Calculated properties

Calculations on Nb diffusion in bulk Cu with DFT (r2SCAN) (remark: this method missed its lab check) yield a substitutional Nb energy relative to the most stable Nb site there of 0.00 eV and an energy of the Nb_Cu–V_Cu pair relative to the most stable Nb state there of 1.08 eV.